Calculated properties

[HSE06 hybrid DFT] MgCoPt2B (space group P4/mmm): lowest zone-center optical phonon frequency (negative if imaginary) = 65.64 cm⁻¹
[HSE06 hybrid DFT] PtAl₄Pb (space group P4/mmm, No. 123): lowest zone-center optical phonon frequency (negative if imaginary) = 59.99 cm⁻¹
[DFT-LDA] UIr3B2 (space group P6/mmm): lowest zone-center optical phonon frequency (negative if imaginary) = 75.89 cm⁻¹
[DFT (PBEsol)] LaTaN₂O (space group P3₂21, No. 154): lowest zone-center optical phonon frequency (negative if imaginary) = -108.6 cm⁻¹, onset of the high-absorption region (α ≥ 10/μm) = 1.869 eV, R at 589 nm = 33.22 %, index of refraction at 589 nm = 3.581, 589 nm extinction coefficient = 0.681, index of refraction at 193 nm = 2.165
[PET-OMat-S (machine-learned potential)] CdAu₅P (space group P4/mmm, No. 123): lowest zone-center optical phonon frequency (negative if imaginary) = 40.85 cm⁻¹
[MACE-MPA-0 (machine-learned potential)] Y₄LaIn₃O₁₂ (space group P1̄, No. 2): lowest zone-center optical phonon frequency (negative if imaginary) = -50.39 cm⁻¹
[PET-OMat-S (machine-learned potential)] VAg₅Zn₄ (space group P4/mmm, No. 123): lowest zone-center optical phonon frequency (negative if imaginary) = 39.21 cm⁻¹
[DFT-LDA] ScMnGe (space group P4/nmm, No. 129): lowest zone-center optical phonon frequency (negative if imaginary) = 122.5 cm⁻¹
[PET-OMAD-S (machine-learned potential)] Ba2Ag2SnSe4S (space group Cm): lowest zone-center optical phonon frequency (negative if imaginary) = 32.61 cm⁻¹
[MACE-MPA-0 (machine-learned potential)] MoNi₃ (space group P6₃/mmc, No. 194): lowest zone-center optical phonon frequency (negative if imaginary) = 95.42 cm⁻¹
[EAM (force field)] TiTaCu₅Pt (space group Pmm2, No. 25): lowest zone-center optical phonon frequency (negative if imaginary) = 38.08 cm⁻¹
[MACE-MPA-0 (machine-learned potential)] Sc6ZrSnO2 (space group Cm): lowest zone-center optical phonon frequency (negative if imaginary) = 98.16 cm⁻¹
[PET-OMat-S (machine-learned potential)] Na₂In₂S₃Te (space group C2, No. 5): lowest zone-center optical phonon frequency (negative if imaginary) = 53.48 cm⁻¹
[PET-MAD-S 1.6 (machine-learned potential)] Pb₂HfZrF₁₂ (space group C222, No. 21): lowest zone-center optical phonon frequency (negative if imaginary) = -34.16 cm⁻¹
[PET-MAD-S 1.6 (machine-learned potential)] dhcp Al (space group P6₃/mmc, No. 194): lowest zone-center optical phonon frequency (negative if imaginary) = 92.39 cm⁻¹
[SevenNet-0+D3(BJ) (machine-learned potential)] LiScHf2O6 (space group R3): lowest zone-center optical phonon frequency (negative if imaginary) = 138.2 cm⁻¹